Relaxed structures from a DFT study of Ca on Al's site at the threading mixed (a+c) dislocation in AlN (P63mc)

They can include metastable forms and reference structures, such as a clean host or a free molecule. Learned potentials proposed many of the starting structures, and made any amorphous part.

The defect in the dipole's cell (Al335CaN336, charge +1), relaxed in r2SCAN:
672
Lattice="18.421 -18.8895 1.8583 18.7425 18.8895 -2.6399 0 0 9.9566" pbc="T T T"
N 13.56 11.798 -1.687
N 16.718 11.748 -1.454
N 22.901 11.656 -1.538
Al 27.499 7.23 -1.385
N 19.84 11.699 -1.414
Al 25.945 9.852 -1.259
N 21.572 14.376 -1.267
N 15.343 14.513 -1.269
Al 13.505 9.936 -1.15
N 18.494 14.423 -1.213
Al 24.438 7.211 -1.069
Al 26.071 4.588 -1.025
Al 15.115 7.202 -0.998
Al 22.88 9.873 -0.992
Al 24.469 12.519 -1.012
N 20.397 17.101 -0.958
Al 18.261 7.215 -0.882
Al 21.369 7.204 -0.906
Al 16.661 9.92 -0.931
Al 19.792 9.895 -0.883
Al 15.157 12.654 -0.897
N 17.312 17.166 -0.934
Al 27.874 2.027 -0.769
Al 16.833 4.515 -0.8
Al 19.955 4.521 -0.771
Al 23.034 4.524 -0.84
Al 18.313 12.599 -0.773
Al 21.416 12.569 -0.811
Al 31.38 1.284 -0.743
Al 24.826 1.857 -0.68
Al 34.51 1.005 -0.629
Al 18.672 1.821 -0.586
Al 21.754 1.822 -0.612
Al 16.988 15.338 -0.557
Al 20.093 15.285 -0.555
Al 26.638 -0.796 -0.427
N 31.888 4.657 -0.28
Al 18.918 18.012 -0.252
Al 9.442 0.453 -0.074
Al 33.446 3.718 -0.091
N 7.096 4.411 -0.016
Al 28.549 -3.393 0.064
Al 6.557 0.777 0.057
Al 3.504 0.867 0.069
Al 13.176 -3.683 0.233
N 30.46 -4.17 0.272
N 8.835 7.091 0.297
Al 5.435 3.536 0.389
N 29.086 4.549 0.426
N 10.405 9.899 0.445
N 10.378 4.266 0.478
N 27.47 7.218 0.494
Al 30.379 -6.161 0.581
N 8.723 -4.671 0.637
Al 8.623 3.431 0.601
N 25.911 9.868 0.625
Al 11.768 -6.373 0.713
Al 30.677 3.614 0.721
Al 7.195 6.202 0.697
N 11.968 7.113 0.652
N 7.179 -7.282 0.799
N 24.428 7.205 0.818
N 13.53 9.934 0.767
N 26.076 4.553 0.855
Al 29.053 6.365 0.914
N 15.131 7.19 0.915
N 22.859 9.885 0.9
N 24.421 12.554 0.875
Al 10.262 -9.021 0.989
Al 10.277 -3.873 1.002
N 32.65 -1.547 0.959
N 13.679 4.41 0.961
Al 10.365 6.12 1.04
N 18.273 7.21 1.022
N 21.371 7.201 0.989
N 16.67 9.929 0.977
N 19.786 9.905 1.016
N 15.169 12.677 1.011
Al 32.24 -3.401 1.147
N 27.91 1.94 1.118
N 16.855 4.495 1.107
N 19.975 4.508 1.129
N 23.049 4.509 1.052
Al 27.485 8.992 1.051
N 18.296 12.622 1.13
N 21.382 12.596 1.085
Al 8.749 -6.416 1.209
N 5.83 -4.58 1.173
N 31.298 1.631 1.153
N 24.854 1.829 1.218
Al 11.94 8.965 1.197
N 29.572 -0.54 1.314
N 34.47 1.053 1.28
N 12.499 1.61 1.324
N 15.602 1.763 1.308
N 18.696 1.803 1.316
N 21.78 1.805 1.288
Al 25.993 6.344 1.328
N 20.037 15.323 1.342
N 16.937 15.366 1.342
Al 27.632 3.731 1.423
Al 13.559 6.256 1.418
Al 24.416 8.983 1.381
Al 13.541 11.755 1.378
N 7.796 -1.972 1.5
N 20.513 -0.905 1.516
N 23.593 -0.897 1.491
N 26.655 -0.833 1.467
Al 12.16 3.439 1.537
Al 22.931 6.308 1.55
Al 15.084 9.016 1.467
N 4.732 -1.838 1.612
N 11.315 -1.337 1.628
N 14.346 -0.996 1.629
N 17.431 -0.917 1.559
Al 34.283 -0.786 1.644
Al 24.613 3.638 1.644
Al 16.717 6.313 1.599
Al 19.84 6.313 1.637
Al 18.226 9.013 1.591
Al 21.338 8.989 1.562
Al 22.919 11.65 1.55
Al 16.704 11.725 1.623
N 18.862 18.053 1.645
N 22.326 -14.39 1.711
N 19.215 -14.336 1.729
Al 7.392 -3.753 1.733
N 19.232 -3.612 1.74
N 22.324 -3.616 1.708
N 25.448 -3.594 1.744
Al 15.32 3.583 1.714
Al 21.545 3.614 1.749
Al 19.839 11.684 1.666
Al 15.295 14.462 1.732
Al 31.31 -0.552 1.768
N 9.413 0.483 1.788
Al 18.448 3.615 1.772
N 33.381 3.81 1.793
Al 18.471 14.391 1.846
Al 21.56 14.354 1.814
N 16.168 -14.263 1.885
N 20.933 -11.687 1.868
N 24.078 -11.74 1.925
N 22.545 -9.023 1.923
N 20.932 -6.317 1.86
N 24.055 -6.326 1.889
N 16.167 -3.634 1.857
N 28.614 -3.469 1.94
N 6.561 0.816 1.946
Al 23.352 0.918 1.923
Al 26.433 0.993 1.865
Al 29.489 1.291 1.879
Al 18.853 -17.976 1.959
N 17.838 -11.642 1.972
N 19.428 -8.992 1.952
N 25.688 -9.036 2.041
N 17.838 -6.308 1.953
N 27.207 -6.283 2.05
Al 4.407 -3.647 1.991
Al 14.124 0.834 2.005
N 3.512 0.895 1.967
Al 17.19 0.899 1.983
Al 20.27 0.908 1.963
Al 33.031 2.035 2.032
N 16.342 -8.98 2.129
N 13.15 -3.761 2.099
Al 17.297 17.121 2.136
Al 20.376 17.072 2.116
Al 20.74 -15.296 2.217
N 14.776 -6.343 2.183
Al 19.006 -1.801 2.196
Al 22.084 -1.8 2.161
Al 25.17 -1.77 2.156
Al 28.264 -1.614 2.152
Al 11.173 0.522 2.173
Al 17.681 -15.249 2.299
N 14.768 -11.612 2.251
Al 15.94 -1.824 2.276
Al 9.484 -1.482 2.332
Al 6.349 -1.019 2.283
Al 3.253 -0.926 2.346
N 5.452 3.568 2.296
Al 22.475 -12.619 2.421
Al 17.732 -4.505 2.444
Al 20.797 -4.508 2.359
Al 23.903 -4.505 2.365
Al 12.896 -1.97 2.392
Al 19.379 -12.577 2.45
Al 20.981 -9.903 2.505
Al 24.1 -9.936 2.545
N 13.268 -8.978 2.454
Al 19.4 -7.199 2.515
Al 22.497 -7.215 2.477
N 30.416 -6.176 2.491
Al 27.05 -4.453 2.479
N 8.636 3.435 2.491
N 30.375 3.882 2.496
Al 16.326 -12.526 2.643
Al 17.902 -9.874 2.616
Al 25.633 -7.208 2.576
N 11.717 -6.347 2.59
Al 14.715 -4.552 2.649
Al 8.194 1.593 2.65
N 7.218 6.217 2.605
N 11.734 -11.61 2.685
Al 27.241 -9.959 2.739
Al 16.343 -7.201 2.689
Al 5.114 1.741 2.66
Al 2.033 1.802 2.667
N 10.147 -3.665 2.773
Al 32.003 4.706 2.809
N 28.962 6.377 2.796
Al 14.843 -9.852 2.881
N 10.212 -9.005 2.868
Al 28.784 -7.151 2.85
N 27.429 8.981 2.936
Al 13.301 -12.494 3.042
Al 13.297 -7.209 3.013
N 32.179 -3.433 3.049
Al 7.099 4.37 3.047
N 10.419 6.12 2.963
N 8.694 -6.367 3.087
Al 11.705 -4.557 3.104
N 11.975 8.957 3.114
Al 30.489 -4.383 3.158
N 25.938 6.315 3.216
Al 11.794 -9.858 3.277
N 27.526 3.684 3.285
N 13.588 6.242 3.328
N 24.378 8.967 3.27
N 13.568 11.784 3.276
N 12.143 3.448 3.43
N 22.893 6.284 3.444
Al 8.802 7.074 3.359
N 15.104 9.017 3.376
N 22.903 11.655 3.44
Al 10.267 -7.252 3.457
N 34.228 -0.768 3.529
N 24.55 3.6 3.536
Al 29.036 4.679 3.527
N 16.715 6.301 3.503
N 19.819 6.297 3.537
N 18.226 9.015 3.494
N 21.32 8.983 3.457
Al 10.359 9.877 3.517
N 16.716 11.753 3.531
N 7.289 -3.668 3.598
N 31.296 -0.523 3.62
N 15.3 3.562 3.62
N 21.501 3.583 3.647
Al 10.421 4.293 3.563
Al 27.484 7.251 3.596
N 19.843 11.697 3.564
N 18.417 3.59 3.675
Al 11.95 7.12 3.714
Al 25.941 9.858 3.719
N 18.522 14.416 3.75
N 21.582 14.374 3.708
N 15.394 14.53 3.665
Al 8.843 -4.628 3.755
N 23.313 0.884 3.824
N 26.416 0.968 3.763
N 29.54 1.353 3.77
Al 13.506 9.936 3.841
N 18.847 -17.945 3.86
Al 7.229 -7.266 3.895
N 4.337 -3.601 3.881
N 14.097 0.799 3.9
N 17.155 0.865 3.882
N 20.23 0.875 3.864
N 33.005 2.045 3.904
Al 24.433 7.213 3.909
N 28.217 -1.656 4.025
Al 32.631 -1.674 3.998
N 11.153 0.552 4.048
Al 13.655 4.452 4.023
Al 26.054 4.587 3.955
Al 15.115 7.201 3.981
Al 16.659 9.921 4.048
Al 22.879 9.873 3.986
Al 24.469 12.521 3.966
N 20.403 17.1 4.018
N 17.323 17.168 4.046
N 20.746 -15.272 4.119
N 18.963 -1.835 4.094
N 22.042 -1.833 4.061
N 25.132 -1.798 4.056
Al 23.027 4.525 4.138
Al 18.26 7.216 4.097
Al 21.367 7.204 4.072
Al 19.792 9.894 4.095
Al 15.146 12.662 4.08
N 17.664 -15.222 4.194
N 15.897 -1.864 4.171
N 9.427 -1.38 4.233
N 6.288 -0.965 4.185
N 3.193 -0.879 4.245
Al 27.874 2.043 4.21
Al 16.833 4.515 4.178
Al 19.952 4.521 4.207
Al 18.318 12.596 4.204
Al 21.418 12.568 4.167
N 19.371 -12.562 4.346
N 22.482 -12.599 4.323
Al 5.845 -4.602 4.27
N 17.685 -4.535 4.336
N 20.758 -4.533 4.257
N 23.864 -4.528 4.265
N 12.876 -2.025 4.27
Al 34.489 0.984 4.333
Al 31.402 1.236 4.326
Al 24.822 1.86 4.296
N 20.971 -9.899 4.403
N 19.37 -7.211 4.41
N 22.48 -7.226 4.38
N 26.995 -4.476 4.36
Al 29.556 -0.498 4.44
Al 12.5 1.677 4.395
Al 15.584 1.794 4.383
Al 18.67 1.821 4.392
Al 21.752 1.823 4.367
Al 17.067 15.338 4.432
Al 20.112 15.284 4.422
N 16.303 -12.505 4.53
N 17.877 -9.87 4.508
N 24.105 -9.933 4.452
N 25.631 -7.223 4.487
N 14.651 -4.588 4.533
Al 26.609 -0.786 4.55
N 8.141 1.657 4.54
Al 17.373 -17.028 4.584
N 16.298 -7.213 4.577
Al 7.744 -2.046 4.599
Al 17.411 -0.893 4.637
Al 20.484 -0.888 4.595
Al 23.556 -0.877 4.571
N 1.983 1.842 4.566
N 5.069 1.787 4.558
N 27.259 -9.978 4.654
Al 4.704 -1.87 4.689
Al 11.287 -1.213 4.723
Al 14.332 -0.952 4.706
N 31.866 4.659 4.668
Al 18.934 18.018 4.727
Al 19.251 -14.369 4.812
Al 22.347 -14.419 4.786
N 14.805 -9.848 4.767
N 28.784 -7.195 4.752
Al 19.213 -3.595 4.82
Al 22.288 -3.602 4.783
Al 25.383 -3.574 4.822
N 13.258 -12.449 4.921
Al 20.948 -11.7 4.947
N 13.238 -7.234 4.896
Al 20.92 -6.306 4.938
Al 16.165 -3.606 4.942
Al 9.441 0.453 4.904
Al 33.42 3.703 4.882
Al 16.226 -14.295 4.985
Al 24.073 -11.754 4.994
Al 19.44 -8.988 5.034
Al 22.538 -9.022 4.997
Al 17.844 -6.292 5.037
Al 24.027 -6.313 4.961
N 11.619 -4.635 4.972
N 30.144 -4.399 4.96
Al 28.479 -3.467 4.964
Al 6.555 0.776 5.035
Al 3.499 0.866 5.047
N 7.093 4.408 4.962
Al 17.878 -11.653 5.059
Al 25.665 -9.039 5.108
Al 27.163 -6.263 5.124
N 11.742 -9.868 5.158
Al 16.375 -8.968 5.219
Al 13.176 -3.681 5.21
Al 14.841 -11.602 5.345
N 10.207 -7.279 5.335
Al 14.799 -6.317 5.277
N 8.829 7.083 5.276
Al 5.432 3.534 5.367
N 29.001 4.648 5.366
N 10.381 9.869 5.433
Al 13.315 -8.975 5.548
Al 30.312 -6.227 5.513
N 10.377 4.264 5.457
N 27.451 7.247 5.476
N 8.725 -4.667 5.615
Al 8.622 3.43 5.579
N 11.968 7.106 5.631
N 25.905 9.878 5.604
Al 11.768 -6.369 5.69
Al 7.191 6.198 5.676
Al 11.789 -11.598 5.788
N 7.179 -7.279 5.776
Al 30.574 3.87 5.752
N 26.061 4.563 5.838
N 24.419 7.211 5.795
N 13.543 9.916 5.755
N 32.679 -1.492 5.908
N 13.679 4.408 5.94
Al 29.03 6.415 5.91
N 15.135 7.185 5.894
N 22.857 9.887 5.878
N 24.419 12.558 5.853
Al 10.257 -9.012 5.965
Al 10.277 -3.868 5.98
N 23.04 4.515 6.031
Al 10.364 6.118 6.018
N 18.272 7.21 6
N 21.368 7.202 5.968
Al 27.477 9.011 6.036
N 16.671 9.928 5.955
N 19.786 9.905 5.995
N 15.162 12.698 5.99
N 27.924 1.977 6.095
N 16.855 4.494 6.086
N 19.972 4.508 6.107
N 18.3 12.624 6.107
N 21.383 12.597 6.063
Al 8.748 -6.412 6.187
N 5.833 -4.579 6.15
N 34.508 1.071 6.238
N 31.414 1.403 6.211
N 24.844 1.846 6.193
Al 11.94 8.962 6.169
N 29.548 -0.525 6.311
N 12.499 1.61 6.303
N 15.601 1.763 6.287
N 18.694 1.803 6.294
N 21.776 1.808 6.266
Al 25.984 6.355 6.307
Al 13.503 11.764 6.334
N 20.055 15.323 6.321
N 17 15.368 6.33
Al 32.651 -3.243 6.365
N 26.59 -0.769 6.436
Al 27.63 3.769 6.407
Al 13.559 6.254 6.396
Al 15.086 9.011 6.445
Al 24.412 8.987 6.36
N 17.323 -16.995 6.477
N 7.797 -1.97 6.478
N 17.427 -0.917 6.538
N 20.504 -0.904 6.495
N 23.569 -0.89 6.469
Al 12.159 3.438 6.515
Al 22.927 6.312 6.53
Al 21.336 8.99 6.541
Al 22.919 11.65 6.529
N 4.734 -1.837 6.589
N 11.314 -1.337 6.606
N 14.345 -0.996 6.608
Al 34.321 -0.741 6.624
Al 24.603 3.648 6.624
Al 16.717 6.311 6.577
Al 19.839 6.313 6.615
Al 18.226 9.013 6.569
Al 16.699 11.727 6.591
Al 19.84 11.683 6.644
N 18.885 18.059 6.622
N 22.322 -14.391 6.689
N 19.206 -14.34 6.706
Al 7.394 -3.751 6.711
N 19.222 -3.613 6.719
N 22.295 -3.616 6.687
N 25.354 -3.586 6.724
Al 31.315 -0.486 6.742
Al 15.319 3.582 6.692
Al 21.541 3.615 6.728
N 20.93 -11.69 6.846
N 20.926 -6.32 6.84
N 16.164 -3.634 6.835
N 28.27 -3.322 6.756
N 9.413 0.485 6.767
Al 26.431 1.032 6.839
Al 18.446 3.614 6.75
N 33.392 3.797 6.752
Al 18.503 14.386 6.842
Al 21.57 14.352 6.796
Al 15.376 14.463 6.792
Al 18.842 -17.978 6.934
N 16.151 -14.27 6.867
N 24.076 -11.742 6.903
N 17.835 -11.646 6.95
N 19.426 -8.994 6.93
N 22.541 -9.026 6.901
N 17.836 -6.309 6.932
N 24.042 -6.327 6.868
N 6.562 0.817 6.924
N 3.516 0.896 6.945
Al 20.267 0.908 6.942
Al 23.349 0.924 6.9
Al 29.545 1.377 6.874
N 25.685 -9.037 7.02
N 27.19 -6.256 7.038
Al 4.413 -3.647 6.968
Al 14.123 0.834 6.983
Al 17.189 0.899 6.962
Al 33.053 2.019 7.014
N 16.341 -8.982 7.108
N 13.149 -3.761 7.077
Al 22.072 -1.8 7.139
Al 25.146 -1.757 7.127
Al 28.174 -1.568 7.083
Al 17.326 17.13 7.119
Al 20.389 17.072 7.097
Al 20.735 -15.298 7.195
N 14.769 -11.612 7.231
N 14.776 -6.343 7.161
Al 19 -1.802 7.175
Al 11.173 0.522 7.151
Al 17.669 -15.256 7.278
Al 20.782 -4.51 7.339
Al 23.863 -4.506 7.346
Al 15.937 -1.824 7.254
Al 9.484 -1.48 7.31
Al 6.351 -1.018 7.261
Al 3.258 -0.924 7.323
N 5.453 3.571 7.274
Al 19.376 -12.58 7.429
Al 22.473 -12.62 7.4
N 13.27 -8.975 7.432
N 30.391 -6.349 7.394
Al 17.726 -4.506 7.423
Al 26.973 -4.396 7.432
Al 12.894 -1.97 7.37
Al 20.979 -9.906 7.483
Al 24.098 -9.936 7.523
Al 19.397 -7.201 7.493
Al 22.491 -7.22 7.455
Al 25.63 -7.203 7.547
N 8.636 3.437 7.469
N 30.451 3.687 7.521
Al 16.324 -12.531 7.624
Al 17.901 -9.877 7.595
N 11.717 -6.346 7.569
Al 14.713 -4.552 7.628
Al 8.195 1.595 7.628
Al 5.117 1.742 7.638
Al 2.039 1.804 7.645
N 7.221 6.222 7.585
N 11.733 -11.6 7.666
Al 27.23 -9.97 7.723
Al 16.342 -7.202 7.668
Ca 30.21 -4.105 7.679
N 10.21 -8.999 7.846
Al 28.791 -7.172 7.82
N 10.148 -3.665 7.752
Al 31.988 4.612 7.815
N 28.978 6.342 7.791
Al 14.843 -9.852 7.862
N 10.419 6.123 7.941
N 27.434 8.971 7.919
Al 13.302 -12.483 8.028
Al 13.298 -7.208 7.991
Al 7.101 4.374 8.026
N 8.693 -6.365 8.066
Al 11.705 -4.556 8.083
N 11.976 8.961 8.088
N 32.433 -3.277 8.156
N 25.939 6.315 8.192
N 24.378 8.966 8.249
Al 11.795 -9.849 8.256
N 27.564 3.696 8.288
N 13.587 6.243 8.306
Al 8.806 7.082 8.339
Al 10.267 -7.248 8.435
N 12.142 3.449 8.408
N 22.895 6.284 8.424
N 15.105 9.019 8.356
N 21.32 8.984 8.436
N 34.284 -0.716 8.511
N 24.563 3.6 8.517
Al 10.421 4.296 8.542
Al 29.154 4.606 8.481
N 16.716 6.301 8.483
N 19.82 6.297 8.516
N 18.227 9.014 8.473
Al 10.378 9.902 8.49
N 7.291 -3.666 8.577
N 31.326 -0.511 8.613
N 15.301 3.562 8.599
N 21.505 3.584 8.627
Al 8.843 -4.627 8.733
N 26.416 0.964 8.744
N 18.418 3.59 8.654
Al 11.949 7.124 8.69
N 18.857 -17.942 8.836
N 20.232 0.875 8.843
N 23.316 0.885 8.803
N 29.504 1.303 8.753
Al 7.226 -7.259 8.875
N 4.342 -3.6 8.859
N 14.098 0.799 8.878
N 17.157 0.865 8.861
N 33.037 2.055 8.893
N 22.051 -1.832 9.042
N 25.153 -1.795 9.036
N 28.261 -1.683 9.019
Al 32.709 -1.595 9.015
N 11.154 0.551 9.026
Al 13.655 4.453 9.001
N 20.749 -15.269 9.097
N 18.966 -1.836 9.073
N 17.673 -15.218 9.171
Al 5.847 -4.601 9.25
N 20.767 -4.531 9.238
N 12.876 -2.026 9.249
N 15.899 -1.864 9.15
N 9.428 -1.38 9.212
N 6.292 -0.964 9.163
N 3.201 -0.878 9.223
N 19.372 -12.56 9.324
N 22.484 -12.596 9.302
N 17.687 -4.536 9.316
N 23.893 -4.524 9.255
N 20.973 -9.897 9.382
N 24.11 -9.927 9.431
N 19.372 -7.21 9.389
N 22.487 -7.223 9.359
N 27.104 -4.438 9.376
Al 29.587 -0.499 9.385
Al 12.501 1.677 9.373
Al 15.585 1.794 9.362
N 16.304 -12.508 9.508
N 17.877 -9.871 9.486
N 25.649 -7.209 9.463
N 14.652 -4.59 9.512
Al 23.569 -0.877 9.548
N 8.143 1.658 9.519
N 1.991 1.845 9.545
N 5.073 1.789 9.537
Al 17.388 -17.022 9.563
N 27.267 -9.961 9.641
N 16.297 -7.218 9.556
Al 7.746 -2.045 9.578
Al 17.413 -0.893 9.616
Al 20.49 -0.888 9.573
N 14.801 -9.863 9.747
Al 4.709 -1.869 9.668
Al 11.288 -1.213 9.702
Al 14.333 -0.952 9.684
Al 19.255 -14.366 9.79
Al 22.35 -14.417 9.764
N 28.838 -7.129 9.756
Al 19.217 -3.596 9.799
Al 22.302 -3.6 9.764
Al 25.419 -3.564 9.799
N 13.257 -12.508 9.905
Al 20.95 -11.698 9.926
N 13.238 -7.24 9.875
Al 20.924 -6.306 9.917
Al 24.037 -6.313 9.941
Al 16.166 -3.607 9.921
Al 16.224 -14.301 9.955
Al 17.877 -11.654 10.037
Al 24.075 -11.75 9.973
Al 19.44 -8.988 10.012
Al 22.54 -9.02 9.976
Al 17.844 -6.295 10.016
N 11.619 -4.638 9.951
N 11.745 -9.884 10.136
Al 25.67 -9.031 10.088
Al 27.185 -6.258 10.1
Al 16.372 -8.975 10.197
Al 14.832 -11.625 10.324
N 10.208 -7.285 10.314
Al 14.798 -6.32 10.256
Al 13.315 -8.983 10.528
Al 11.8 -11.621 10.767
N 17.34 -16.983 11.462
